First-principles data

We ran r²SCAN on gold substituting for nickel in TiNiAl₂ (P3m1) (sublattice concentration 1/9) and found that its cell length a is 2.806 angstrom, its c is 8.568 angstrom, its average distance from the dopant site to its 12 nearest neighbors is 2.740 angstrom and its volumetric strain based on volume per atom is 1.406 %. When a neutral missing indium atom (next to 4 Sb) in In₂Al₂AsSb₃ (Pm) (32-atom supercell) is calculated with OFR2, the total spin moment ms of the cell is 0.999 μ_B and the highest spin moment of any atom is 0.166 μ_B. We ran PBEsol on the (110) surface of Ca3Co4Ga2 (C2/m) (7.6 Å film) and found that its net magnetization is 0.31 μ_B/atom. We ran PBEsol on tungsten substituting for uranium in Ba₂UCoO₆ (Fm3̄m) (sublattice concentration 1/4) and found that its cell length a is 8.213 angstrom, its average distance from the dopant site to its 6 nearest neighbors is 1.937 angstrom and its volumetric strain based on volume per atom is -1.996 %. When germanium substituting for aluminum (3-fold site) in Ba₃Al₅ (P6₃/mmc) (sublattice concentration 1/20) is calculated with r2SCAN+SOC, the substitution energy E_sub is -0.84 eV. We ran SevenNet-0 (machine-learned potential) on arsenic substituting for bismuth in Ca₄BiTe₂Br (I4/mmm) (sublattice concentration 1/5) and found that its substitution energy E_sub is -1.15 eV. When Li₂MgIrO₄ (P2/m) is calculated with HSE06, the highest spin moment of any atom is 0.692 μ_B. We ran r²SCAN on Be2GeSiAs4 (I-4) and found that its calculated bandgap is 0.87 eV. When the (100) surface of BaLaNiRuO6 (I-4) (5.5 Å film) is calculated with PBEsol, the conduction band minimum below the vacuum level is 4.04 eV. We ran PBEsol on tin substituting for aluminum in Rh₃Ga₂Al₂ (R3̄m) (sublattice concentration 1/8) and found that its density of states N(E) averaged over approximately EF ± 0.4 eV is 0.403 states/eV per atom. We ran LDA+U on ScTiTaO₆ (100) (P4₂nm) (7.1 Å thin film) and found that its VBM depth below vacuum is 7.84 eV. We ran r2SCAN+rVV10 on the (110) surface of CrPd8 (I4/mmm) (11.6 Å film) (remark: not the ground state) and found that its electron work function is 5.02 eV. We ran PBEsol on MgFe₆Ge₄ (0001) (R3̄m) (13.0 Å thin film) and found that its density of states N(E) averaged over approximately EF ± 0.2 eV is 0.830 states/eV per atom, its spin polarization near the Fermi level is -49.10 % and its highest spin moment of any atom is 1.934 μ_B. We ran PBEsol+DMFT on aluminum substituting for boron in tetragonal diiron boride (I4/mcm) (sublattice concentration 1/8) and found that its long-time d-shell moment in the paramagnet (maximum over sites) is 1.191 μ_B and its largest equal-time local magnetic moment of any d shell is 2.086 μ_B. When CsTlCu₂Cl₄ (100) (I222) (11.1 Å thin film) is calculated with r2SCAN+D3(BJ)-ATM (remark: doubtful: it includes the strain energy of another functional's geometry), the surface formation energy is 0.16 J/m². We ran PBEsol on boron substituting for carbon (next to 6 Ta) in Zr₂Ta₂MoC₅ (Cm) (sublattice concentration 1/15) and found that its density of states N(E) averaged over approximately EF ± 0.4 eV is 0.304 states/eV per atom. When MgSn₂Sb₂ (100) (Cmc2₁) (4.7 Å thin film) is calculated with HSE06 (remark: doubtful: this k-mesh is coarse for a metal), the VBM depth below vacuum is 4.47 eV. When a neutral missing platinum atom in BaPtGa₃ (I4mm) (25-atom supercell, referenced to the pure elements) is calculated with r²SCAN, the E_form is 2.32 eV. When MgCuAs (112̄0) (P3m1) (4.1 Å thin film) is calculated with r2SCAN+D3(BJ), the conduction band minimum below the vacuum level is 3.89 eV. We ran HSE06 on potassium substituting for barium (10-fold site) in Ba₂V₃O₉ (P2₁) (sublattice concentration 1/4) (remark: doubtful) and found that its calculated largest eigenvalue gap in the neighborhood of the Fermi level is 1.981 eV. We ran r²SCAN on a (11-20) film of RuCu (about 8 Å thick, with Mn for the outermost Ru) (remark: doubtful) and found that its calculated bandgap is 0.00 eV. When the (110) surface of Ni4Cu (I4/m) (3.9 Å film) is calculated with vdW-DF-cx, the net magnetization is 0.55 μ_B/atom. We ran PET-OMat-S (machine-learned potential) on SrPtGa3 (I4mm) (remark: without LO-TO splitting) and found that its highest phonon wavenumber at q = 0 (without LO–TO splitting) is 192 cm-1. We ran HSE06 on RbCdIrCl₆ (112̄0) (P312) (13.0 Å thin film) and found that its calculated bandgap is 2.53 eV. When the (100) surface of GdCuOSe (P4/nmm) (7.8 Å film) is calculated with r²SCAN, the highest spin moment of any atom is 6.752 μ_B. We ran MS-B86bl on a neutral missing zinc atom (8-fold site) in Hf₅Zn₃ (P4/mmm) (32-atom simulation cell, Hf-rich chemical potentials) (remark: doubtful: it includes the strain energy of another functional's geometry) and found that its E_form is 1.12 eV. We ran HSE06 on a neutral missing rhodium atom in Sc₂RhZn (Fm3̄m) (32-atom supercell, referenced to the pure elements) (remark: doubtful: it includes the strain energy of another functional's geometry) and found that its E_form is 2.98 eV. When zinc substituting for copper in TaNb₄Cu₄Si₄ (I4/m) (sublattice concentration 1/8) is calculated with HSE06, the substitution energy E_sub is 0.24 eV. When InAl₂P₂Sb (100) (I4̄m2) (6.2 Å thin film) is calculated with sX-LDA, the conduction band minimum below the vacuum level is 4.99 eV. When Pt₄Pd₅Ge₄ (101) (I4/m) (7.4 Å thin film) is calculated with HISS, the electron work function is 5.20 eV. When a neutral missing cadmium atom (next to 4 Te) in MgCd₄Se₂Te₃ (Cm) (30-atom supercell) is calculated with r2SCAN+rVV10 (remark: doubtful: the moment doesn't fit the electron count, so bands are partly filled on this k-mesh), the total spin moment ms of the cell is 0.749 μ_B and the highest spin moment of any atom is 0.121 μ_B. When the (110) surface of Ba3In2Ge4 (C2/m) (8.4 Å film) is calculated with PBEsol, the density of states N(E) averaged over approximately EF ± 0.2 eV is 0.496 states/eV per atom.